With r2SCAN on r2SCAN+rVV10 geometries, we obtain for an F atom (in F4Mo; bonded to Mo, and to Ga of the surface; F-Mo 2.15 Å, F-surface Ga 1.87 Å) of reacted MoF6 (split into F4Mo (on Ga and O) and 2 × F (on Ga)) on clean β-Ga2O3(010) slab (coverage 0.73 per nm²) (remark: the surface is metastable, as it has a lower form; other products may be lower) a Bader effective charge of fluorine in the ground state of -0.70 e, a Bader charge on F in the core-hole state, including the charge of the hole of 0.00 e and a Bader electrons gained by the adsorbate upon core-hole creation (overestimates the charge transfer) of 0.34.